[LAK on r2SCAN geometries] amorphous InGaZnO4 of low density (4.75 g/cm³), O atom (bonded to 2 In and 1 Ga; 2.80 Å from the defect) at an O vacancy (charge 0; the missing O was bonded to 2 In and 1 Zn; nearest metals Zn at 1.6 Å, In at 1.9 Å, In at 2.5 Å, Ga at 3.0 Å and Ga at 3.5 Å) (remark: such values missed their lab check; a learned potential made the glass): C_Q(¹⁷O) = 5.36 MHz